Simulation summary

When Ir substituting for one Ti atom 4.2 Å beneath the Si-terminated (021) surface of C49-TiSi2 (lattice parameters a < c < b) is calculated with rev-vdW-DF2 (remark: the real surface would probably be partly covered by its own adatoms), the Ir height above the topmost atoms of the clean surface is -4.39 angstrom, the shift of Ir from its lattice site is 0.34 angstrom, the nearest Ir–Si separation is 2.49 angstrom, the Bader net atomic charge Q(Ir) is -1.32 e and the greatest distance moved by a host atom is 0.22 angstrom.

We ran rev-vdW-DF2 on Ir in place of one Ru atom in the top plane of the Ru(0001) surface and found that its Ir height above the topmost atoms of the clean surface is 0.03 angstrom, its shift of Ir from its lattice site is 0.03 angstrom, its nearest Ir–Ru separation is 2.62 angstrom, its Bader net atomic charge Q(Ir) is -0.40 e and its greatest distance moved by a host atom is 0.01 angstrom.